Calculated properties

[HSE06] CsYbI₃ (100) surface (Pnma, #62), 8.6 Å thick layer (remark: 4f levels left out): E_vac − E_VBM = 6.79 eV
[HSE06] Cs₂CdAsH (010) surface (P2₁/m, #11), 6.7 Å thick layer: E_vac − E_VBM = 2.52 eV
[HISS] 1T-VBr₂, sheet, 4-layer (remark: not the ground state): E_vac − E_VBM = 7.21 eV
[HSE06] K₂BeO₂ (010) surface (P2₁/c, #14), 5.7 Å thick layer: E_vac − E_VBM = 3.41 eV
[AM05] BaAgSF (100) surface (P4/nmm, #129), 12.6 Å thick layer: E_vac − E_VBM = 3.81 eV
[LDA] Ga6P2As3Sb (Cm), (010) surface, 12.0 Å film: E_vac − E_VBM = 5.05 eV
[HISS] NaMg2AlS4 (I-42m), (100) surface, 15.0 Å film: E_vac − E_VBM = 7.08 eV
[HSE06] CdGePAs (Cc), (010) surface, 4.1 Å film: E_vac − E_VBM = 5.86 eV
[rVV10] BiSb₃S₃Te₃ (Pm, #6), sheet, layer number N = 1 (remark: doubtful): E_vac − E_VBM = 5.44 eV
[PBEsol] TiRuO₃ (010) surface (P2₁/m, #11), 11.0 Å thick layer: E_vac − E_VBM = 4.28 eV
[r2SCAN+D3(BJ)] CdHgTe₂ (P2₁/c, #14), sheet, 3-layer: E_vac − E_VBM = 5.49 eV
[HSE06] SiS₂, (010) film, thickness of about 12 Å, with substitution of the outermost S by O: E_vac − E_VBM = 7.72 eV
[r2SCAN+D3(BJ)] Sr₂Sn (001) surface (Pnma, #62), 20.0 Å thick layer: E_vac − E_VBM = 2.54 eV
[WC] SiSn (001) surface (P4₃22, #95), 11.9 Å thick hydrogen-passivated film: E_vac − E_VBM = 4.76 eV
[PBEsol] Y₂Ge₃N₄O₃, (100) film, thickness t ≈ 8 Å (ordered-cell indices), P substitution at the outermost N sites: E_vac − E_VBM = 5.43 eV
[HSE06] Hf₂TiS₅Se, sheet: E_vac − E_VBM = 6.59 eV
[HSE06] MnSn₄Te₅ (110) surface (I4, #79), 20.7 Å thick layer (remark: not the ground state): E_vac − E_VBM = 4.43 eV
[HSE03] MgHfN₂ (10-10) surface (R-3m, #166), 3.7 Å thick layer: E_vac − E_VBM = 4.10 eV
[LAK] SrTlO₂Br (010) surface (P2₁/m, #11), 8.7 Å thick layer: E_vac − E_VBM = 5.89 eV
[HSEsol] Al₂Si₂O₇, (010) film, thickness t ≈ 12 Å (ordered-cell indices), In substitution at the outermost Al sites: E_vac − E_VBM = 7.20 eV
[r2SCAN+D3(BJ)-ATM+SOC] Ga₂SSeTe (010) surface (Cm, #8), 5.8 Å thick layer: E_vac − E_VBM = 5.99 eV
[LDA] Pb3SSe2 (C2/c), (010) surface, 19.2 Å film: E_vac − E_VBM = 4.72 eV
[HSE06] Li₃As (0001) surface (P6₃/mmc, #194), 7.8 Å thick layer: E_vac − E_VBM = 3.32 eV
[LDA] RbKZn₂P₂ (11-20) surface (P-3m1, #164), 4.0 Å thick layer: E_vac − E_VBM = 2.97 eV